DFT results

crystal	symmetry	method	average volume per atom [Å^3/atom]
Ga1 Hf1 Zn1 Zr1	F222	PBEsol	17.7
Cd1 Mg1 S3 Zn1	Cm	PBEsol	22.0